First-principles data

Compound, Symmetry, Case, Method, Remark, Result
3C-SiC, No. 216, (111) plane strained biaxially by +1%, PET-OMat-S (machine-learned potential), -, strain energy 3.604 meV per atom; mean in-plane stress (negative in compression) 5.383 GPa
Hg5Se4Te, No. 119, uniaxial strain ∥ [100]: +0.5%, GGA-PBEsol, -, strain energy 0.092 meV per atom; uniaxial normal stress (compression negative) 0.203 GPa
BeZnSeTe, No. 25, (100) plane strained biaxially by +1.2%, PBE+D3(BJ), -, strain energy 1.255 meV per atom; mean in-plane stress (negative in compression) 0.807 GPa
Ga2AlN3, No. 119, [100]–[001] shear strain: +1.5%, GGA-PBEsol, -, strain energy 1.240 meV per atom; shearing stress (τ) 2.397 GPa
Ga8As7P, P3m1, "-2.4% biaxial strain in the (0001) plane, other dimensions held", LDA, -, strain energy 16.60 meV per atom; mean in-plane stress (negative in compression) -5.224 GPa
AgAl, P-6m2, -2% biaxial strain in the (0001) plane, TPSS, doubtful, strain energy 6.361 meV per atom
InAlS3, No. 194, "uniaxial [11-20] strain of +1%, laterally clamped", GGA-PBEsol, -, strain energy 0.707 meV per atom; uniaxial normal stress (compression negative) 1.179 GPa
Ga3Al3As5Sb, No. 156, (10-10) plane strained biaxially by -1.5%, SevenNet-l3i5 (machine-learned potential), -, strain energy 3.791 meV per atom; mean in-plane stress (negative in compression) -1.641 GPa
Ga2AlSb3, No. 156, "+2% (10-10) biaxial strain, out-of-plane dimension fixed", PET-MAD-S 1.6 (machine-learned potential), -, strain energy 8.706 meV per atom; mean in-plane stress (negative in compression) 2.280 GPa
Ti2Nb3CN4, No. 71, (010) plane strained biaxially by -1.2%, PET-OMAD-S (machine-learned potential), -, strain energy 6.060 meV per atom; mean in-plane stress (negative in compression) -8.304 GPa
Li2FeCoP2, P-4m2, -0.5% biaxial strain in the (001) plane, CHGNet 0.3.0 (machine-learned potential), -, strain energy 0.191 meV per atom; mean in-plane stress (negative in compression) -0.478 GPa
rutile (TiO2), -, (001) plane strained biaxially by +1%, PET-MAD-S 1.6 (machine-learned potential), -, strain energy 2.253 meV per atom; mean in-plane stress (negative in compression) 3.406 GPa
In3GaAl2N6, No. 8, (100) plane strained biaxially by +1%, MACE-MPA-0 (machine-learned potential), -, strain energy 1.962 meV per atom; mean in-plane stress (negative in compression) 2.333 GPa
Li2TaNbO6, No. 146, (10-10) plane strained biaxially by +2.25%, MACE-MPA-0 (machine-learned potential), -, strain energy 4.550 meV per atom; mean in-plane stress (negative in compression) 2.433 GPa
Ge5SiN8, No. 216, uniaxial strain ∥ [001]: +0.5%, PET-MAD-S 1.6 (machine-learned potential), -, strain energy 0.236 meV per atom; uniaxial normal stress (compression negative) 1.575 GPa
L12 Pd3Sn, Pm-3m, +0.5% uniaxial strain along [111], GGA-PBEsol, -, strain energy 0.233 meV per atom; uniaxial normal stress (compression negative) 1.078 GPa
SiGe, No. 51, (010) plane strained biaxially by +1%, Tersoff (force field), -, strain energy 2.463 meV per atom; mean in-plane stress (negative in compression) 1.836 GPa
Sn3SSeTe, I4mm, -1% biaxial strain in the (100) plane, GGA-PBEsol, -, strain energy 1.239 meV per atom; mean in-plane stress (negative in compression) -0.735 GPa
TaNb3N4, No. 5, [100]–[001] shear strain: +2.25%, GGA-PBEsol, -, strain energy 4.936 meV per atom; shearing stress (τ) 6.620 GPa
Cd3SeTe2, No. 8, uniaxial strain ∥ [001]: -0.5%, GGA-PBEsol, -, strain energy 0.081 meV per atom; uniaxial normal stress (compression negative) -0.116 GPa
In2GaPAs2, No. 156, uniaxial strain ∥ [0001]: +1%, GGA-PBEsol, -, strain energy 0.815 meV per atom; uniaxial normal stress (compression negative) 1.063 GPa
PdN6H12O4, No. 12, "+3.6% (001) biaxial strain, out-of-plane dimension fixed", r2SCAN+rVV10, -, strain energy 2.118 meV per atom; mean in-plane stress (negative in compression) 1.612 GPa
La2Si2O7, No. 227, uniaxial strain ∥ [001]: -1.6%, GGA-PBE, -, strain energy 1.964 meV per atom; uniaxial normal stress (compression negative) -3.398 GPa
Si7C, No. 12, "+2.25% (001) biaxial strain, out-of-plane dimension fixed", MACE-MPA-0 (machine-learned potential), -, strain energy 9.636 meV per atom; mean in-plane stress (negative in compression) 3.710 GPa
orthorhombic TiNiSi, -, (001) plane strained biaxially by -2%, PET-OMAD-S (machine-learned potential), -, strain energy 10.66 meV per atom; mean in-plane stress (negative in compression) -6.935 GPa
Mg2Zn3O5, No. 160, (0001) plane strained biaxially by -1.6%, rigid-ion Morse (force field), -, strain energy 4.589 meV per atom; mean in-plane stress (negative in compression) -3.949 GPa
NbWTe4, -, "freestanding sheet, uniaxial ε = +2% along the shortest lattice translation", PET-OMat-S (machine-learned potential), -, strain energy 2.340 meV per atom; 2D uniaxial stress σ (positive in tension) 0.982 N/m
PbO, Pmn21, +1.5% biaxial strain in the (010) plane, r2SCAN+rVV10, -, strain energy 1.682 meV per atom; mean in-plane stress (negative in compression) 1.196 GPa
CdInAlO4, No. 74, [001]–[100] shear strain: +3.38%, GGA-PBE, -, strain energy 3.535 meV per atom; shearing stress (τ) 2.647 GPa
α-GeTe, R3m, "-1.5% biaxial strain in the (11-20) plane, other dimensions held", SevenNet-0 (machine-learned potential), -, strain energy 2.690 meV per atom; mean in-plane stress (negative in compression) -1.066 GPa
SnGe, No. 186, "uniaxial [0001] strain of +2.4%, laterally clamped", MACE-MPA-0 (machine-learned potential), -, strain energy 5.074 meV per atom; uniaxial normal stress (compression negative) 2.232 GPa
CdI2-type MgI2, No. 164, (0001) plane strained biaxially by -1%, CHGNet 0.3.0+D3(BJ) (machine-learned potential), -, strain energy 0.661 meV per atom; mean in-plane stress (negative in compression) -0.337 GPa